HISS predicts that 1T-WSe2 has a computed Eg of 0.00 eV. When WSe2 (P63/mmc) is measured, the band gap is 1.22 eV (indirect).
MACE-MPA-0 (machine-learned potential) gives Y2ScN3 (Immm) a G_VRH of 132.6 GPa, an E_VRH of 316.2 GPa, a νH of 0.192, a polycrystalline longitudinal sound velocity of 8.079 km s⁻¹, a polycrystalline shear wave velocity of 4.987 km s⁻¹ and a Debye temperature from elastic wave velocities of 683.8 K.
DFT (r2SCAN) predicts that a neutral Zn vacancy in CaAuZn2Ge (I4mm) (25-atom cell) has a density of states N(E) averaged over approximately EF ± 0.4 eV of 0.363 states/eV per atom.
DFT (r2SCAN) predicts that monoclinic Ba2InTe4 (P2_1/m) (remark: doubtful) has a density of states N(E) averaged over approximately EF ± 0.4 eV of 0.025 states/eV per atom.
hybrid DFT (HSE06) gives cubic Er3GaO (Pm-3m) a density of states N(E) averaged over approximately EF ± 0.4 eV of 0.531 states/eV per atom, a DOS spin polarization near EF of 0.48 % and a maximum site-projected spin moment of 2.998 Bohr magnetons.
r²SCAN+SOC gives monoclinic Sc4AlSeS2 (P2/m) a density of states N(E) averaged over approximately EF ± 0.4 eV of 0.406 states/eV per atom.
rMS-RPBEl gives tetragonal Y2HfP3 (I4/mmm) (remark: doubtful: it includes the strain energy of another functional's geometry) an E_f of -1.50 eV/atom.
DFT (PBEsol) predicts that Mo substituting for Ge in stannite Cu2CdGeSe4 (I-42m) (1 in 5) has an energy of substitution of 1.26 eV.
DFT (PBEsol) gives PdPbF6 (R-3m) a lowest q = 0 optical phonon frequency ν_opt (minus sign if imaginary) of -53.37 cm^-1.
DFT (PBEsol) predicts that a Pd_Pt center in orthorhombic PtSi (6.25% Pd) has a unit-cell edge length a of 5.576 angstrom, a b-axis lattice constant of 3.600 angstrom, a c of 5.926 angstrom, an average bond length at the dopant site (10 nearest neighbors) of 2.656 angstrom and a relative variation of the volume per atom of -0.138 %.
hybrid DFT (HSE06) gives tetragonal Ta3In (P4/mmm) a density of states N(E) averaged over approximately EF ± 0.4 eV of 0.426 states/eV per atom.
DFT (r2SCAN) predicts that the (100) surface of LaAgGa2Al (I-4m2) (8.5 Å film) has a density of states N(E) averaged over approximately EF ± 0.2 eV of 0.441 states/eV per atom.
DFT (LDA) gives a (11-20) slab of hexagonal Mn2IrN (P-6m2) (4.0 Å film) a magnetic moment of 1.42 μ_B/atom.
DFT (PBEsol) gives rhombohedral Mg24CSe23 (R3) a maximum site-projected spin moment of 1.078 Bohr magnetons.
DFT (PBEsol) gives a P_Se center in a sheet of TeSe2 (1 in 24) (remark: doubtful: the moment doesn't fit the electron count, so bands are partly filled on this k-mesh) a computed largest spacing between adjacent energy levels near the Fermi level of 0.493 eV and a computed E_LUMO − E_HOMO of 0.000 eV.
HSE12s gives a 2D sheet of tetragonal LiO2Cl (P4_2/ncm) (2 layers) a computed lowest direct band-gap energy E_dir of 4.917 eV.
DFT (r2SCAN) gives La2FeRhGe4 (Pm) a density of states N(E) averaged over approximately EF ± 0.4 eV of 0.441 states/eV per atom.
DFT (PBEsol) predicts that a Ge_Sb center (site 1 of 2) in triclinic In6AlP5Sb2 (P1) (1 in 4) (remark: doubtful) has an energy of substitution of 0.42 eV.
TM predicts that La2AlSi (P21/m) has a density of states N(E) averaged over approximately EF ± 0.2 eV of 0.926 states/eV per atom.
DFT (PBEsol) predicts that La6Ag3Au (Amm2) has a V/N of 27.3 Å³/atom.
AM05 gives FeAuZn (P4/nmm) a density of states N(E) averaged over approximately EF ± 0.4 eV of 0.583 states/eV per atom, a DOS spin polarization near EF of -37.36 % and a maximum site-projected spin moment of 2.447 Bohr magnetons.
DFT (PBEsol) gives the (001) surface of CaIr4Si2 (P42/mnm) (9.6 Å film) a surface energy of 2.37 J m⁻².
DFT (r2SCAN) predicts that a Pt_Pd center in cubic ScCoPdZn (F-43m) (1 in 8) has a density of states N(E) averaged over approximately EF ± 0.4 eV of 0.462 states/eV per atom.
MEAM (force field) predicts that orthorhombic FeCo6Ni5 (Immm) has an incompressibility of 207 GPa.
DFT (r2SCAN) predicts that a P_O center (2-fold site) in monoclinic InSeO3F (P2_1/m) (1 in 12) has an energy of substitution of 4.74 eV.
PET-OMat-S (machine-learned potential) predicts that a Ta_Mo[0] center in tetragonal Ta2Mo (I4/mmm) (27-atom cell, Ta-rich) has a defect formation energy of 0.19 eV.
DFT (PBEsol) predicts that the (010) surface of In2TiF6 (C2/m) (3.8 Å film) has a computed lowest direct band-gap energy E_dir of 2.800 eV.
HISS predicts that a Pb_Co center (12-fold site) in hexagonal Co2Al5 (P6_3/mmc) (1 in 8) has a density of states N(E) averaged over approximately EF ± 0.4 eV of 0.269 states/eV per atom.
AM05 predicts that a Pt_Ir center in cubic TiIrCuAl (F-43m) (1 in 8) (remark: doubtful: it includes the strain energy of another functional's geometry) has an energy of substitution of -0.32 eV.
PBEsol+DMFT predicts that MnNi3 (I4/mmm) has a largest paramagnetic-state d-shell local moment at long times of 3.294 Bohr magnetons and a largest instantaneous d-electron local moment of 3.509 Bohr magnetons.
DFT (LDA) gives tetragonal KCuH2 (I-42d) an E_f of -0.26 eV/atom.
PET-OMat-S (machine-learned potential) predicts that the (010) surface of Rb5Cl4I (C2/m) (9.4 Å film) has a surface energy of 0.18 J m⁻².